First-principles data

DD-r2SCAN run on m-hafnium(IV) oxide, Na replacing Hf (NaHf), net spin moment: 1 μB for charge 0, 0 μB for charge -1, metastable defect configuration for charge 0 finished: transition level ε(0/-1) measured from the VBM = 1.56 eV, transition level ε(0/-1) measured down from the CBM = 5.02 eV
G0W0@r2SCAN + r2SCAN relaxation energies run on alpha-quartz germanium(IV) oxide, Mo replacing Ge (MoGe) (remark: less sure for a partly filled d or f shell; the host's gap may be too narrow; not converged with the cell's size; not checked against measurements) finished: transition level ε(+2/+1) measured from the VBM = 3.25 eV
r2SCAN+rVV10 + SOC run on S adatom on a freestanding 1T-phase SnS2 monolayer (remark: such values missed their lab check) finished: transition level ε(+2/0) measured from the VBM = 0.31 eV, transition level ε(+2/0) measured down from the CBM = 1.64 eV, vacuum-aligned ε(+2/0) = -6.80 eV
hybrid DFT (HSE06) run on wurtzite gallium mononitride in P63mc, no. 186, Rh replacing Ga (RhGa), overall spin moment 1 μB when the defect charge is +1, 2 μB when it is 0 finished: transition level ε(+1/0) measured from the VBM = 1.43 eV, transition level ε(+1/0) measured down from the CBM = 1.78 eV
DFT (r2SCAN) run on scandium interstitial in hydrogenated SiCN glass, 39 at.% hydrogen, cell average, taking the minimum-energy configuration from each cell (remark: not checked against measurements; the glass is a bond-switching model) finished: transition level ε(+3/+1) measured from the VBM = 0.06 eV, transition level ε(+1/0) measured from the VBM = 2.65 eV
DD-r2SCAN run on 4H-carborundum, Mg replacing Si (MgSi), Si(k) site, total magnetization 3 μ_B (q = +1) and 2 μ_B (q = 0) finished: transition level ε(+1/0) measured from the VBM = 0.45 eV, transition level ε(+1/0) measured down from the CBM = 3.05 eV
r2SCAN with HSE06 band edges run on c-boron monoarsenide, Co replacing B (CoB) (remark: less sure for a partly filled d or f shell; this method missed its lab check) finished: transition level ε(+1/0) measured from the VBM = 0.29 eV, transition level ε(+1/0) measured down from the CBM = 1.54 eV, transition level ε(0/-1) measured from the VBM = 0.84 eV, transition level ε(0/-1) measured down from the CBM = 0.98 eV
hybrid DFT (HSE06) run on zinc-blende indium monophosphide in F-43m, no. 216, Au replacing In (AuIn), overall spin moment 1 μB when the defect charge is -1, 0 μB when it is -2 finished: transition level ε(-1/-2) measured from the VBM = 0.84 eV, transition level ε(-1/-2) measured down from the CBM = 0.51 eV
r2SCAN with HSE06 band edges run on t-zirconium(IV) oxide, Ga replacing Zr (GaZr) (remark: the host's gap may be too narrow; the carriers probably lie mostly on the host's atoms; this method missed its lab check) finished: transition level ε(+1/-1) measured from the VBM = 1.31 eV, transition level ε(+1/-1) measured down from the CBM = 4.39 eV
DFT (r2SCAN) run on β-Si3N4 in P63/m, interstitial Fe, net spin 3 μB at charge -1 and 2 μB at charge -2, in a metastable form at charge -1 (remark: this method missed its lab check) finished: transition level ε(-1/-2) measured from the VBM = 3.63 eV, transition level ε(-1/-2) measured down from the CBM = 1.35 eV
hybrid DFT (HSE06) run on diamond-cubic Ge in Fd-3m, W on Ge's site, in its lowest form at each charge (remark: the spin is unsure) finished: transition level ε(0/-1) measured from the VBM = 0.72 eV, pressure coefficient of the (0/-1) charge transition level with respect to the valence band edge = -3 meV/GPa, pressure coefficient of the (0/-1) transition level relative to the conduction band, as depth below the CBM = 53 meV/GPa
DD-PBE0 on r2SCAN geometries run on Tl interstitial in carbon-doped oxide (SiCOH) with CH3:Si = 2:3, cell average, taking the minimum-energy configuration from each cell (remark: not checked against measurements; the glass is a bond-switching model; charge or spin leaves the guest in some cells) finished: transition level ε(+2/+1) measured from the VBM = 1.18 eV
r2SCAN with HSE06 band edges run on zinc-blende ZnSe in F-43m, interstitial Ti (remark: a lower state may be missing; less sure for a partly filled d or f shell; the host's gap may be too narrow) finished: transition level ε(+2/+1) measured from the VBM = 1.42 eV, transition level ε(+2/+1) measured down from the CBM = 1.00 eV
DD-RSH-CAM run on molybdenite (moly disulfide) in P63/mmc, no. 194, W interstitial defect (W(i)) (remark: a lower state may be missing; spin-orbit coupling matters here, and is left out; less sure for a partly filled d or f shell; a charge may not be stable; this method missed its lab check) finished: transition level ε(+2/+1) measured from the VBM = 0.75 eV, transition level ε(+2/+1) measured down from the CBM = 0.71 eV, transition level ε(+1/0) measured from the VBM = 0.94 eV, transition level ε(+1/0) measured down from the CBM = 0.53 eV, transition level ε(0/-1) measured from the VBM = 1.17 eV, transition level ε(0/-1) measured down from the CBM = 0.29 eV
r2SCAN+rVV10 with HSE06 band edges + a hydrogenic model with r2SCAN's band mass run on zinc-blende indium monoarsenide, Ti replacing In (TiIn) (remark: spin-orbit coupling matters here, and is left out; less sure for a partly filled d or f shell; this method missed its lab check) finished: transition level ε(+1/0) measured from the VBM = 0.42 eV, transition level ε(+1/0) measured down from the CBM = 0.00 eV
DD-RSH-CAM run on hexagonal boron nitride, erbium atom occupying a boron lattice site (remark: a charge may not be stable; 4f levels left out) finished: transition level ε(+2/+1) measured from the VBM = 0.12 eV, transition level ε(+2/+1) measured down from the CBM = 6.61 eV
DD-r2SCAN run on sapphire (aluminum(III) oxide), O monovacancy (VO), overall spin moment 1 μB when the defect charge is -1, 0 μB when it is -2 (remark: one charge is never the lowest (negative U)) finished: transition level ε(-1/-2) measured from the VBM = 9.11 eV, transition level ε(-1/-2) measured down from the CBM = 1.04 eV
HSE06 + a hydrogenic model with r2SCAN's band mass run on cassiterite (tin(IV) oxide), Ag interstitial defect (Ag(i)) (remark: a lower state may be missing; less sure for a partly filled d or f shell; the host's gap may be too narrow; this method missed its lab check) finished: transition level ε(+1/0) measured from the VBM = 2.84 eV, transition level ε(+1/0) measured down from the CBM = 0.03 eV
dielectric-dependent range-separated hybrid r2SCAN run on S on Ge's site in free-standing monolayer GeS (puckered) (remark: one charge is never the lowest in HSE06 (negative U); an unsure charge correction; such values missed their lab check) finished: transition level ε(-1/-2) measured from the VBM = 2.08 eV, transition level ε(-1/-2) measured down from the CBM = 1.38 eV, vacuum-aligned ε(-1/-2) = -4.06 eV
hybrid DFT (HSE06) run on bixbyite diindium trioxide, Y replacing In (YIn), lowest-energy configuration for each charge state (remark: not checked against measurements) finished: transition level ε(+1/0) measured from the VBM = 0.16 eV, pressure coefficient of the (+1/0) charge transition level with respect to the valence band edge = -9 meV/GPa, pressure coefficient of the (+1/0) transition level relative to the conduction band, as depth below the CBM = 46 meV/GPa
r2SCAN+rVV10 + SOC run on vacancy of Zr in free-standing monolayer ZrNCl (β) (remark: such values missed their lab check) finished: transition level ε(0/-1) measured from the VBM = 1.31 eV, transition level ε(0/-1) measured down from the CBM = 0.89 eV, vacuum-aligned ε(0/-1) = -5.64 eV, transition level ε(-1/-2) measured from the VBM = 1.98 eV, transition level ε(-1/-2) measured down from the CBM = 0.21 eV, vacuum-aligned ε(-1/-2) = -4.97 eV
HSE06 (relaxed in HSE06) run on a-InGaZnO (In:Ga:Zn = 1:2:1) with one O atom replaced by N, O site, originally CN = 3 with r(O–Zn) = 1.87, 1.91 Å and r(O–In) = 1.99 Å (remark: a learned potential made the glass; not checked against measurements, and a related check on crystals missed; one site in one model; includes a lasting rearrangement of the glass) finished: transition level ε(+1/-1) measured from the VBM = 2.01 eV
hybrid DFT (HSE06) run on cristobalite-like germanium(IV) selenide in I-42d, no. 122, W replacing Ge (WGe) (remark: spin-orbit coupling matters here, and is left out; less sure for a partly filled d or f shell; the host's gap may be too narrow) finished: transition level ε(+1/0) measured from the VBM = 1.04 eV, transition level ε(+1/0) measured down from the CBM = 1.43 eV, transition level ε(0/-2) measured from the VBM = 1.79 eV, transition level ε(0/-2) measured down from the CBM = 0.68 eV
DD-RSH-CAM run on γ-indium(II) selenide, Ta interstitial defect (Ta(i)) (remark: a lower state may be missing; spin-orbit coupling matters here, and is left out; less sure for a partly filled d or f shell; a charge may not be stable; this method missed its lab check) finished: transition level ε(+3/+2) measured from the VBM = 0.29 eV, transition level ε(+3/+2) measured down from the CBM = 1.16 eV